DFT results

GeSiO4 (P-421m), (001) surface, 11.2 Å film by r2SCAN+D3(BJ) → electron affinity (EA) 5.03 eV
Ba<sub>2</sub>HgSb<sub>2</sub> (Cmc2<sub>1</sub>, No. 36), (100) surface plane, thickness t = 7.3 Å by r2SCAN → electron affinity (EA) 2.94 eV